| crystal | system | theory | remark | result |
|---|---|---|---|---|
| GB diffusion of Te in the Σ5 (210)[001] symmetric tilt GB of fcc Ag | - | DFT-r2SCAN | this method missed its lab check | Arrhenius activation energy for diffusion along [1-20], including any point-defect formation term 0.76 eV |
| B diffusing through the bulk of bcc Mo | - | RPBE | the same calculation in r2SCAN missed its lab check | sum of migration energy and any defect formation energy 1.20 eV |
| N diffusion in bulk Rh | - | DFT-PBEsol | the same calculation in r2SCAN missed its lab check | sum of migration energy and any defect formation energy 1.40 eV |
| Fe diffusion along the Σ9 (221)[1-10] STGB in fcc Cu | - | RPBE | the same calculation in r2SCAN missed its lab check | Arrhenius activation energy for diffusion along [1-10], including any point-defect formation term 0.94 eV; Arrhenius activation energy for diffusion along [11-4], including any point-defect formation term 0.96 eV; activation energy in the easiest direction minus the bulk value -0.82 eV; activation energy of the triple product sδD_gb minus that of bulk diffusion (easiest direction) -0.85 eV |
| self-diffusion along a symmetrical (20-21)[1-210] tilt grain boundary in hexagonal close-packed ruthenium | - | RPBE | the same calculation in r2SCAN missed its lab check | Arrhenius activation energy for diffusion along [1-210], including any point-defect formation term 2.77 eV; Arrhenius activation energy for diffusion along [10-1-4], including any point-defect formation term 3.95 eV |
| Ga diffusion in bulk fcc Au | - | DFT-r2SCAN | this method missed its lab check | sum of migration energy and any defect formation energy 0.63 eV |
| O diffusion along the coincidence interface of Rh(111) with O-terminated α-quartz SiO2(0001) | matched at 13:4 surface cells, rotated by 13.9°, SiO2 strained by -1.5% and -1.5% | DFT-PBEsol | the same calculation in r2SCAN missed its lab check; an idealized interface | Arrhenius activation energy for diffusion along [-101], including any point-defect formation term 1.93 eV; Arrhenius activation energy for diffusion along [1-21], including any point-defect formation term 1.93 eV; activation energy in the easiest direction minus the bulk value 0.45 eV; activation energy of the triple product sδD_gb minus that of bulk diffusion (easiest direction) -1.84 eV |
| Al self-diffusion along the Σ13 (510)[001] symmetric tilt grain boundary in fcc Al | - | RPBE | the same calculation in r2SCAN missed its lab check | Arrhenius activation energy for diffusion along [001], including any point-defect formation term 0.15 eV; Arrhenius activation energy for diffusion along [1-50], including any point-defect formation term 0.90 eV; activation energy in the easiest direction minus the bulk value -1.09 eV |